When an O atom (neighbours Ga at 1.88 Å (which has 5 O), Zn at 1.96 Å (4 O), Zn at 2.02 Å (4 O), In at 2.23 Å (6 O)) in amorphous InGaZnO4 cooled from the melt at 3 K/ps (defect-free quenched configuration #1, spectral broadening 1 eV, measured ZnO peak used as the energy calibration standard) is calculated with LAK with a full core hole on r2SCAN geometries (remark: not checked against measurements; a learned potential made the glass), the O K-edge absorption cross section at the 1st of 2 peaks is 1.20 Mb and the O K-edge absorption cross section at the 2nd of 2 peaks is 0.37 Mb.